Calculated properties

* ordered PbS$_{0.5}$Se$_{0.5}$ in No. 166, (11$\bar{2}$0) face, 6.4 Å thick: PBEsol work function Φ 4.4 eV
* CuNb in No. 194, (10$\bar{1}$0) face, 10.3 Å thick: PBE work function Φ 4.5 eV
* Ru in No. 225, (001) face, 9.4 Å thick: r²SCAN work function Φ 4.9 eV; vs experimental value: Ru (P63/mmc): work function 5.52 eV ((001) face, macroscopic work function)
* LiGe in No. 141, (001) face, 22.9 Å thick: PBE work function Φ 3.2 eV
* CuAl$_{2}$, (101) surface slab, thickness ≈ 8 Å, Zn substituted for the outermost Cu: PBE work function Φ 4.3 eV
* LaRhGe3 in I4mm, (100) surface, 4.4 Å film: vdW-DF-C09 work function Φ 4.1 eV
* Ta2AsP in Imm2, (010) surface, 5.1 Å film: PBE work function Φ 4.5 eV
* Ni in No. 225, (001) face, 8.7 Å thick: revPBE work function Φ 4.8 eV; vs experimental value: work function 5.22 eV ((001) face)